crystal; system; method; remark; result
polar orthorhombic (Pca21) ZrO2 with Gd on 6.25% of the cation sites and compensating vacancies on 1.56% of the O sites; clamped to the polar phase's (111) plane at -1% biaxial strain, in its own lowest orientation, one quasi-random Zr30Gd2O63 cell; DFT (LDA); "not checked against measurements; 4f levels left out"; calculated bandgap (counting any defect levels) 3.62 eV
gas-phase dissociation LaMe2 → LaMe + CH3; -; ωB97M-V//ωB97X-D3(BJ); not checked against measurements; bond dissociation energy (BDE) at 0 K 2.51 eV
unsupported (111) nanosheet comprising 5 cationic layers of orthorhombic Pca21-Hf0.5Zr0.5O2; polar axis c, Hf and Zr in alternate planes, in-plane lattice relaxed, with areas as cut, with 1 × (OH⁻ added on the positive face and H⁺ added on the negative face) per 45 Å² cell; r2SCAN+rVV10; not checked against measurements; "mean metal–ligand bond distance ⟨d⟩ in metal layer 1 numbered from the positive polar face 2.136 Å; mean metal–ligand bond distance ⟨d⟩ in metal layer 2 numbered from the positive polar face 2.132 Å; mean metal–ligand bond distance ⟨d⟩ in metal layer 3 numbered from the positive polar face 2.130 Å; mean metal–ligand bond distance ⟨d⟩ in metal layer 4 numbered from the positive polar face 2.129 Å; mean metal–ligand bond distance ⟨d⟩ in metal layer 5 numbered from the positive polar face 2.108 Å"
thermal ALD of Ru on Ru(0001) from Ru(CH2CHCHCH2)(PhEt), then HI, then H2; doses: 10 Pa for 2 s then 100 Pa for 10 s then 100 Pa for 10 s, with 5 s purges, PhEt: ethylbenzene; a mean-field microkinetic model on rev-vdW-DF2 (worse than guessing on published processes); "this model missed its lab check; the precursor already loosens a ligand as it lands; the model has no sink for the precursor's carbon, so any that stays limits growth; by-products leave only because the model's crowding weakens their binding; self-limited growth, with solid C favoured; may be a numerical spike"; net Ru deposition per ALD cycle at 300 °C 0.18 atoms/nm²